Computed values

Calculations on ordered W0.75Mo0.25O3 (space group P4, no. 75) (-2% (001) biaxial strain) with PET-OMAD-S (machine-learned potential) yield an energy relative to the unstrained cell of 5.463 meV/atom and a mean in-plane stress, positive in tension of -3.449 GPa. With PET-OMAD-S (machine-learned potential), we obtain for LiC6 (space group P6/mmm, no. 191) (+3% (0001) biaxial strain) an energy relative to the unstrained cell of 45.64 meV/atom and a mean in-plane stress, positive in tension of 27.56 GPa. Calculations on Ba3IrMn2O9 (space group R3m, no. 160) (-1.5% (0001) biaxial strain) with MACE-MPA-0 (machine-learned potential) yield an energy relative to the unstrained cell of 3.641 meV/atom and a mean in-plane stress, positive in tension of -2.804 GPa. Calculations on ordered Ge0.25Si0.75O2 (space group C2, no. 5) (ε_biax = +2% in the (001) plane, all other strains zero) with MACE-MPA-0+D3(BJ) (machine-learned potential) yield an energy relative to the unstrained cell of 2.098 meV/atom and a mean in-plane stress, positive in tension of 1.115 GPa. Calculations on HfZr2NbO8 (space group Pmm2, no. 25) (-1% (001) biaxial strain) with DFT-PBEsol yield an energy relative to the unstrained cell of 4.330 meV/atom and a mean in-plane stress, positive in tension of -6.136 GPa. Calculations on w-boron nitride (ε_biax = +3% in the (0001) plane, all other strains zero) with PET-MAD-S 1.6 (machine-learned potential) yield an energy relative to the unstrained cell of 31.69 meV/atom and a mean in-plane stress, positive in tension of 27.02 GPa. Calculations on HfWO5 (space group Pmn21, no. 31) (+0.5% (010) biaxial strain) with DFT (LDA) yield an energy relative to the unstrained cell of 0.810 meV/atom and a mean in-plane stress, positive in tension of 2.165 GPa. With optB88-vdW, we obtain for PbSnTe2 (space group Pmma, no. 51) (+1% (001) biaxial strain) an energy relative to the unstrained cell of 1.316 meV/atom and a mean in-plane stress, positive in tension of 0.614 GPa. With PET-OMat-S (machine-learned potential), we obtain for TiNb2MoCo8 (space group P-4m2) (-1% biaxial strain in the (100) plane) an energy relative to the unstrained cell of 3.088 meV/atom and a mean in-plane stress, positive in tension of -4.099 GPa. With MACE-MPA-0 (machine-learned potential), we obtain for yttrium scandate (space group Pnma, no. 62) (+4.5% (001) biaxial strain) an energy relative to the unstrained cell of 41.59 meV/atom and a mean in-plane stress, positive in tension of 11.03 GPa. With DFT-r2SCAN, we obtain for CdHg3Se4 (space group P-43m) (-1.5% biaxial strain in the (001) plane, other dimensions held) an energy relative to the unstrained cell of 4.766 meV/atom and a mean in-plane stress, positive in tension of -1.693 GPa. Calculations on ordered PbSe0.6Te0.4 (space group C2/m, no. 12) (-2.4% (0001) biaxial strain) with PET-OMat-S (machine-learned potential) yield an energy relative to the unstrained cell of 6.427 meV/atom and a mean in-plane stress, positive in tension of -1.379 GPa.